Simulation summary

- ZrGeTe in P4/nmm: PBE enthalpy of formation -0.79 eV/atom
- Tl$_4$TeO$_5$ in I4/m: r²SCAN+rVV10 D$_{calc}$ 9.52 g/cm^3, cohesive energy 3.60 eV/atom
- RbCrI$_2$F$_2$ in P4/mmm: r²SCAN+rVV10 atomic volume 25.5 A^3/atom
- La$_5$Mg$_4$Al in R-3m: r²SCAN total magnetic moment per atom 0.00 μ_B/atom
- BaMnPdAs$_2$ in P4/nmm: r²SCAN D$_{calc}$ 6.75 g/cm^3, E$_{compound}$ − E$_{competing}$ phases 58 meV/atom, cohesive energy 3.89 eV/atom, density of states at the Fermi energy 0.20 per eV per atom
- NaLiWO4 in I212121: r²SCAN total magnetic moment per atom 0.00 μ_B/atom
- NaAgGa2Te4 in I-4: r²SCAN enthalpy of formation -0.51 eV/atom
- ScCuGe in P-62m: PBE D$_{calc}$ 6.11 g/cm^3, E$_{compound}$ − E$_{competing}$ phases -72 meV/atom, cohesive energy 4.45 eV/atom, density of states at the Fermi energy 0.17 per eV per atom
- Ba$_2$LaCuTe$_4$ in I-42d: PBE atomic volume 33.4 A^3/atom
- NiRhF$_6$ in R-3: r²SCAN+U enthalpy of formation -1.95 eV/atom
- defect pyrochlore RbNiCrF$_6$ in Imma: r²SCAN calculated VBM–CBM gap 2.31 eV
- RbBiO3 in P3, compare: structure: PBE electronic band gap at the PBE level 0.67 eV
- La$_2$GaMoO$_6$ in P2$_1$/c: r²SCAN largest site-resolved magnetic moment 1.43 μB, saturation magnetization 0.00 T
- MgSiAs$_2$ in Pmc2$_1$: r²SCAN total magnetic moment per atom 0.00 μ_B/atom
- NiSeO4 in Cmcm: HSE06 calculated E$_g$^dir 4.74 eV
- K2La2USe5 in R-3m: r²SCAN (remark: the magnetic order is undecided) total magnetic moment per atom 0.30 μ_B/atom
- Pb2Al2Sb2Te3 in R-3m: r²SCAN+rVV10 D$_{calc}$ 6.07 g/cm^3, E$_{compound}$ − E$_{competing}$ phases 72 meV/atom, cohesive energy 3.29 eV/atom
- chalcopyrite CdSiAs2 in I-42d: PBE enthalpy of formation -0.13 eV/atom; vs lab value: formation enthalpy -0.193 eV/atom
- GdTiNbN$_4$ in Amm2: r²SCAN D$_{calc}$ 7.27 g/cm^3, cohesive energy 6.42 eV/atom, density of states at the Fermi energy 0.03 per eV per atom
- Ti4MoSi2B in Fmmm: r²SCAN total magnetic moment per atom 0.07 μ_B/atom
- Ag$_3$VF$_6$ in C2/m: r²SCAN+U atomic volume 14.8 A^3/atom
- Cs2AgCoI6 in Fm-3m: r²SCAN E$_{compound}$ − E$_{competing}$ phases 71 meV/atom, cohesive energy 2.48 eV/atom
- Ni(IO$_3$)$_2$ in P2$_1$: r²SCAN+rVV10 enthalpy of formation -0.58 eV/atom; vs lab value: Ni(IO3)2 (phase not stated): formation enthalpy -116.9 kcal/mol (298 K)
- KNa$_3$U$_4$O$_{12}$ in Im-3: r²SCAN+U modulus of rigidity (G) 62.6 GPa, E-modulus 157 GPa